{"formula": "In2AlGa3As4P2", "sg": "Cm", "xc": "HSE", "E_mix (ref. InAl2As2P and InGa2As2P, both P3m1) [meV/atom]": -2.700}